DFT results

CrV3 (P4/mmm) by r2SCAN+SOC => density of states within about 0.4 eV of the Fermi level 1.343 states/eV per atom